Computed values

compound & case & method & remark & result \\
\hline
aqueous-phase deprotonation reaction [Ir(OH)(H$_2$O)$_5$]²⁺ → [Ir(OH)$_2$(H$_2$O)$_4$]⁺ + H⁺ & - & PBE0-D3(BJ)/SMD//B3LYP-D4 with no outer waters and a literature proton hydration energy & the same calculation in ωB97M-V/SMD missed its lab check; the method's mean absolute error on like measurements is 4.1 log units & dissociation constant (pKa, 25 °C) 2.7 \\
aqueous equilibrium [MoO2(C2O4)(OH)(H2O)]⁻ ⇌ [MoO3(C2O4)]²⁻ + H2O + H⁺ & ligand, in any protonation state: oxalate & LC-ωPBE-D3(BJ)/SMD//B3LYP-D4 with no outer waters and a literature proton hydration energy & the same calculation in ωB97M-V/SMD missed its lab check; the method's mean absolute error on like measurements is 4.1 log units & dissociation constant (pKa, 25 °C) 5.3 \\
aqueous-phase deprotonation reaction [Ru(CH$_3$N$_5$)(OH)(H$_2$O)$_4$]²⁺ → [Ru(CH$_3$N$_5$)(OH)$_2$(H$_2$O)$_3$]⁺ + H⁺ & ligand, in any protonation state: 5-aminotetrazolate & ωB97M-V/SMD//B3LYP-D4 with 12 explicit outer waters & this method missed its lab check; the method's mean absolute error on like measurements is 1.6 log units & dissociation constant (pKa, 25 °C) 4.3; ΔG° of reaction at 25 °C 24.4 kJ mol⁻¹ \\
ionization equilibrium H$_4$P$_2$O$_7$ ⇌ H⁺ + H$_3$P$_2$O$_7$⁻ (aqueous) & ligand, in any protonation state: pyrophosphate & PBE0-D3(BJ)/SMD//B3LYP-D4 with no outer waters and a literature proton hydration energy & the same calculation in ωB97M-V/SMD missed its lab check; the method's mean absolute error on like measurements is 3.8 log units & dissociation constant (pKa, 25 °C) -0.9 \\
aqueous equilibrium [CdCl3(H2O)3]⁻ ⇌ [CdCl3(OH)(H2O)]²⁻ + H2O + H⁺ & - & PBE0-D3(BJ)/SMD//B3LYP-D4 with 12 explicit outer waters & the same calculation in ωB97M-V/SMD missed its lab check; the method's mean absolute error on like measurements is 2.2 log units & dissociation constant (pKa, 25 °C) 7.7 \\
the aqueous equilibrium C5H10NO4⁺ ⇌ C5H9NO4 + H⁺ & ligand, in any protonation state: L-glutamate & ωB97M-V/SMD//B3LYP-D4 with no outer waters and a literature proton hydration energy & this method missed its lab check; the method's mean absolute error on like measurements is 3.0 log units & dissociation constant (pKa, 25 °C) 0.5; ΔG° of reaction at 25 °C 3.1 kJ mol⁻¹ \\
formation of neutral [VOCl(OH)(H$_2$O)$_2$] plus H$_2$O and H⁺ from the [VOCl(H$_2$O)$_4$]⁺ cation in water & - & ωB97M-V/C-PCM//B3LYP-D4 with no outer waters and a literature proton hydration energy & the same calculation in ωB97M-V/SMD missed its lab check & dissociation constant (pKa, 25 °C) -1.7 \\
formation of [Ce(C$_2$H$_4$NO$_2$)(OH)(H$_2$O)$_5$]⁺(aq) from [Ce(C$_2$H$_4$NO$_2$)(H$_2$O)$_7$]²⁺(aq) with release of H⁺ and H$_2$O into solution & ligand, in any protonation state: glycinate & r2SCAN-D4/SMD//B3LYP-D4 with 12 explicit outer waters & the same calculation in ωB97M-V/SMD missed its lab check; the method's mean absolute error on like measurements is 2.6 log units; Ce's f orbital was held fixed, which can move it by several kJ/mol & dissociation constant (pKa, 25 °C) 11.5 \\
the aqueous equilibrium [Si(C6H4O2)2(OH)]⁻ + H2O ⇌ [Si(C6H4O2)2(OH)2]²⁻ + H⁺ & ligand, in any protonation state: catecholate & ωB97M-V/SMD//B3LYP-D4 with no outer waters and a literature proton hydration energy & this method missed its lab check; the method's mean absolute error on like measurements is 4.1 log units & dissociation constant (pKa, 25 °C) 13.5; ΔG° of reaction at 25 °C 77.3 kJ mol⁻¹ \\
formation of neutral [YF$_2$(OH)(H$_2$O)$_4$] plus H$_2$O and H⁺ from the [YF$_2$(H$_2$O)$_6$]⁺ cation in water & - & LC-ωPBE-D3(BJ)/SMD//B3LYP-D4 with no outer waters and a literature proton hydration energy & the same calculation in ωB97M-V/SMD missed its lab check; the method's mean absolute error on like measurements is 4.1 log units & dissociation constant (pKa, 25 °C) 11.9 \\
aqueous-phase deprotonation reaction [CoF(H$_2$O)$_5$]²⁺ → [CoF(OH)(H$_2$O)$_4$]⁺ + H⁺ & - & ωB97M-V/SMD//B3LYP-D4 with 12 explicit outer waters & this method missed its lab check; the method's mean absolute error on like measurements is 1.6 log units & dissociation constant (pKa, 25 °C) 3.4; ΔG° of reaction at 25 °C 19.3 kJ mol⁻¹ \\
deprotonation of C$_3$H$_8$NO$_2$⁺ to C$_3$H$_7$NO$_2$ and H⁺ in aqueous solution & ligand, in any protonation state: β-alaninate & ωB97M-V/SMD//B3LYP-D4 with no outer waters and a literature proton hydration energy & this method missed its lab check; the method's mean absolute error on like measurements is 3.0 log units & dissociation constant (pKa, 25 °C) 3.5; ΔG° of reaction at 25 °C 19.9 kJ mol⁻¹ \\
aqueous deprotonation with ligand loss [CeCl₂(H₂O)₇]⁺ → [CeCl₂(OH)(H₂O)₅] + H₂O + H⁺ & - & LC-ωPBE-D3(BJ)/SMD//B3LYP-D4 with no outer waters and a literature proton hydration energy & the same calculation in ωB97M-V/SMD missed its lab check; the method's mean absolute error on like measurements is 4.1 log units & dissociation constant (pKa, 25 °C) 9.8 \\
[Ga(NH$_3$)$_2$(H$_2$O)$_4$]3+ = [Ga(NH$_3$)$_2$(OH)(H$_2$O)$_3$]2+ + H+ (aqueous) & - & ωB97M-V/SMD//B3LYP-D4 with no outer waters and a literature proton hydration energy & this method missed its lab check; the method's mean absolute error on like measurements is 4.1 log units & dissociation constant (pKa, 25 °C) -3.0; ΔG° of reaction at 25 °C -16.9 kJ mol⁻¹ \\
[Al(OH)$_2$(H$_2$O)$_3$]⁺(aq) = [Al(OH)$_3$(H$_2$O)$_2$](aq) + H⁺(aq) & - & PBE0-D3(BJ)/SMD//B3LYP-D4 with 12 explicit outer waters & the same calculation in ωB97M-V/SMD missed its lab check; the method's mean absolute error on like measurements is 2.2 log units & dissociation constant (pKa, 25 °C) 5.0 \\
aqueous deprotonation step [RuF₄(H₂O)₂]⁻ → [RuF₄(OH)(H₂O)]²⁻ + H⁺ & - & PBE0-D3(BJ)/SMD//B3LYP-D4 with 12 explicit outer waters & the same calculation in ωB97M-V/SMD missed its lab check; the method's mean absolute error on like measurements is 2.2 log units & dissociation constant (pKa, 25 °C) 7.2 \\
aqueous acid–base equilibrium [Zn(SO$_4$)(H$_2$O)$_5$] ⇌ H⁺ + [Zn(SO$_4$)(OH)(H$_2$O)$_4$]⁻ & ligand, in any protonation state: sulfate & LC-ωPBE-D3(BJ)/SMD//B3LYP-D4 with no outer waters and a literature proton hydration energy & the same calculation in ωB97M-V/SMD missed its lab check; the method's mean absolute error on like measurements is 4.1 log units & dissociation constant (pKa, 25 °C) 13.0 \\
the aqueous equilibrium [Zn(C3H4N2)(H2O)5]²⁺ ⇌ [Zn(C3H4N2)(OH)(H2O)3]⁺ + H2O + H⁺ & ligand, in any protonation state: pyrazole & LC-ωPBE-D3(BJ)/SMD//B3LYP-D4 with no outer waters and a literature proton hydration energy & the same calculation in ωB97M-V/SMD missed its lab check; the method's mean absolute error on like measurements is 4.1 log units & dissociation constant (pKa, 25 °C) 8.4 \\
the aqueous equilibrium [NbO(C2H4NO2)(OH)2(H2O)] ⇌ [NbO(C2H4NO2)(OH)3]⁻ + H⁺ & ligand, in any protonation state: glycinate & ωB97M-V/SMD//B3LYP-D4 with no outer waters and a literature proton hydration energy & this method missed its lab check; the method's mean absolute error on like measurements is 4.1 log units & dissociation constant (pKa, 25 °C) 7.0; ΔG° of reaction at 25 °C 39.8 kJ mol⁻¹ \\
[Ni(C$_6$H$_5$O$_2$)(H$_2$O)$_4$]⁺(aq) = [Ni(C$_6$H$_4$O$_2$)(H$_2$O)$_4$](aq) + H⁺(aq) & ligand, in any protonation state: catecholate & ωB97M-V/SMD//B3LYP-D4 with 12 explicit outer waters & this method missed its lab check; the method's mean absolute error on like measurements is 1.6 log units & dissociation constant (pKa, 25 °C) 3.5; ΔG° of reaction at 25 °C 20.1 kJ mol⁻¹ \\
the aqueous equilibrium [BiF2(H2O)5]⁺ ⇌ [BiF2(OH)(H2O)2] + 2 H2O + H⁺ & - & r2SCAN-D4/SMD//B3LYP-D4 with no outer waters and a literature proton hydration energy & the same calculation in ωB97M-V/SMD missed its lab check; the method's mean absolute error on like measurements is 4.0 log units & dissociation constant (pKa, 25 °C) 0.7 \\
the aqueous equilibrium [MoO3F(H2O)]⁻ ⇌ [MoO3F(OH)]²⁻ + H⁺ & - & ωB97M-V/C-PCM//B3LYP-D4 with no outer waters and a literature proton hydration energy & the same calculation in ωB97M-V/SMD missed its lab check & dissociation constant (pKa, 25 °C) 12.4 \\
[FeF$_2$(H$_2$O)$_4$]⁺(aq) = [FeF$_2$(OH)(H$_2$O)$_3$](aq) + H⁺(aq) & - & ωB97M-V/SMD//B3LYP-D4 with 12 explicit outer waters & this method missed its lab check; the method's mean absolute error on like measurements is 1.6 log units & dissociation constant (pKa, 25 °C) 4.2; ΔG° of reaction at 25 °C 23.7 kJ mol⁻¹ \\
aqueous acid–base equilibrium [Al(C$_2$H$_5$O$_7$P$_2$)(H$_2$O)$_4$] ⇌ H⁺ + [Al(C$_2$H$_5$O$_7$P$_2$)(OH)(H$_2$O)$_3$]⁻ & ligand, in any protonation state: 1-hydroxyethane-1,1-diphosphonate & r2SCAN-D4/SMD//B3LYP-D4 with no outer waters and a literature proton hydration energy & the same calculation in ωB97M-V/SMD missed its lab check; the method's mean absolute error on like measurements is 4.0 log units & dissociation constant (pKa, 25 °C) 4.4 \\